Computed values

Task: estimate the an optimally tuned hybrid (PBE-based) result for NaYCr2O8 (#119).
Answer: tuned short-range exact-exchange mixing parameter 20.1 % and mean-square spread of the Wannier orbital chosen for optimal tuning 1.04 Å²

Task: estimate the r2SCAN+rVV10 result for Tl2Hg3SeS3 (#9) (no spin).
Answer: computed band-gap energy 1.6 eV